DFT results

When a Zn atom (bonded to 4 O; 3.15 Å from the defect) at an O vacancy holding two H (charge 0; as two H on metals; the missing O was bonded to 3 In and 1 Zn; nearest metals In at 1.8 Å, Zn at 2.0 Å, In at 2.2 Å, In at 2.6 Å and Ga at 3.5 Å) in amorphous InGaZnO4 is calculated with DFT-r2SCAN (remark: not checked against measurements; a learned potential made the glass; includes a lasting rearrangement of the glass; with the core hole its sign may differ), the initial-state Zn 1s binding-energy shift (relative to its element's mean in the defect-free film) is 0.04 eV and the initial-state Zn 1s binding-energy shift (relative to the same atom without the defect) is -0.23 eV.